Computed values

compound; space group; case; functional; result
TlCuZrSe3; Cmcm; -; r²SCAN; "electronic part of the relative permittivity (ε_el) 11.49; lowest optical phonon frequency 28 cm^-1; highest zone-centre phonon wavenumber with the longitudinal-optical (LO) correction 245 cm^-1; highest principal index of refraction 3.59; average Born effective charge of Tl 2.40 e"
RuPo2; Pa-3; -; r²SCAN; "calculated density 11.51 g/cm3; formation energy ΔE_cp relative to the most competing phases 15 meV/atom; atomization energy per atom 3.59 eV per atom"
LiGeON; Pca21; element: N; r²SCAN; "principal component of the electric field gradient at the nitrogen nucleus -5.84 10²¹ V/m²; N quadrupolar asymmetry parameter η_Q 0.04; ¹⁴N quadrupolar coupling constant C_Q 2.888 MHz; position of the highest-frequency N-14 NQR line 2.196 MHz"
Rb2SBr6; Fm-3m; start: PBE; GW (G0W0@PBE); calculated energy band gap 2.54 eV
Li2MgCd; Fm-3m; -; phonons alone in PBEsol, at 300 K; electron λ_mfp(300 K) 12.5 nm
GeNF; Pca21; -; r²SCAN+D4; total magnetic moment per atom 0.00 Bohr magnetons per atom
Tl2ICl; P4/mmm; -; DD-RSH-CAM with spin-orbit coupling; calculated DD-RSH-CAM minimum direct gap minus fundamental gap 0.64 eV
chalcopyrite CdGeAs2; -; -; r²SCAN+D4; volume 25.0 Å³/atom
Sr2MgAl2; Immm; -; r²SCAN; heat of formation -0.15 eV per atom
Cs3Ca2I7; I4/mmm; -; r²SCAN+rVV10; "calculated density 3.95 g/cm3; formation energy ΔE_cp relative to the most competing phases 25 meV/atom; atomization energy per atom 3.24 eV per atom"
TeSeO4; Ima2; -; r²SCAN; calculated Kane energy at the minimum direct band gap 2.47 eV
Ce2Rh3Ga; R-3m; -; r²SCAN; volume 18.1 Å³/atom
CaAu; Pm-3m; -; r²SCAN; "minimum plasma frequency over all directions 7.09 eV; maximum plasma frequency over all directions 7.09 eV; root mean square Fermi velocity 8.38 10⁵ m/s; ρ × λ 8.9 10⁻¹⁶ Ω m²; resistivity–mean free path product along the most favorable axis 8.9 10⁻¹⁶ Ω m²; ρ_0λ along the worst transport axis 8.9 10⁻¹⁶ Ω m²"
NiPtCuGa; P4/nmm; -; r²SCAN; "lowest principal value of ρ_e-ph at 300 K from the r2SCAN functional 4.43 micro-ohm cm; ρ_max/ρ_min over crystal directions in r2SCAN 1.51; electrical resistivity due to phonon scattering at 77 K, calculated with Ziman's formula and the r2SCAN functional 1.00 micro-ohm cm; r2SCAN relative temperature coefficient of the electron-phonon resistivity, d(ln ρ)/dT, at 300 K 0.355 % per K; Drude relaxation time at 300 K (r2SCAN) 28.0 fs; ħω_p (r²SCAN) 5.53 eV"
Nb3MoC4; R-3m; -; r²SCAN; "calculated density 7.97 g/cm3; formation energy ΔE_cp relative to the most competing phases 82 meV/atom; atomization energy per atom 7.36 eV per atom; N(E_F) 0.39 per eV per atom"
TmHg; Pm-3m; -; PBEsol, fully quasi-harmonic; average linear CTE at 300 K from full quasi-harmonic PBEsol calculations 13.9 ppm/°C
SrCaHg6; P-6m2; -; r²SCAN; "calculated density 10.64 g/cm3; formation energy ΔE_cp relative to the most competing phases 7 meV/atom; atomization energy per atom 1.28 eV per atom; N(E_F) 0.44 per eV per atom"
ScZrRh5P2; P4/mmm; wavelength: 450, thickness: 10; PBEsol, from the optical spectrum; Drude plasma frequency 3.47 eV
Y2IrC2; I4/mmm; -; r²SCAN+rVV10, from the Fermi surface; directionally averaged Drude plasma energy 3.33 eV
hexagonal La2O2S; -; -; an independent-particle absorption spectrum (r²SCAN, shifted to G0W0's gap); "polarization anisotropy of the absorption onset 0.07 eV; calculated energy of the absorption threshold above the fundamental gap 0.89 eV"
CsRb(N3)2; P4/mcc; -; r²SCAN; heat of formation -0.18 eV per atom
TlLaSe2; P63/mmc; -; r²SCAN; ε_∞ (r2SCAN) 6.99
NbP; I41md; -; r²SCAN+rVV10; total magnetic moment per atom 0.00 Bohr magnetons per atom
Zr2CSe MAX phase; P63/mmc; -; GGA-PBEsol; volume 16.0 Å³/atom